SrHf15O31 [P1]
functional: r²SCAN
net magnetic moment: 0.00 μB per atom